Simulation summary

Mg4ZrSnO8 in P2/m, #10 by rigid-ion Morse (force field) => compression modulus 144 GPa
La2PAs in R-3m by PET-OMAD-S (machine-learned potential) => compression modulus 71 GPa
FeCu3 in P4/mmm, #123 by HSE => compression modulus 118 GPa
Cs2RhClBr5 in I4mm, #107 by PET-OMat-S (machine-learned potential) => compression modulus 9 GPa
CaYTiPt2 in I-4m2, #119 by PET-OMAD-S (machine-learned potential) => compression modulus 94 GPa
FrCsAg2Te2 in P-3m1, #164 by PET-MAD-S 1.6 (machine-learned potential) => compression modulus 24 GPa
NaAgLiRhH6 in P3m1 by GGA-PBEsol => compression modulus 19 GPa
RbSnP in R3m, #160 by PET-MAD-S 1.6 (machine-learned potential) => compression modulus 33 GPa
LiLu2NbO6 in R3, #146 by SevenNet-0+D3(BJ) (machine-learned potential) => compression modulus 64 GPa
Ca4O4Br3Cl in Cm, #8 by MACE-MPA-0+D3(BJ) (machine-learned potential) => compression modulus 25 GPa
La2CoNi5Cu4 in Cmmm by PET-OMat-S (machine-learned potential) => compression modulus 119 GPa
Y2Rh6BC in Fm-3m by MACE-MPA-0 (machine-learned potential) => compression modulus 179 GPa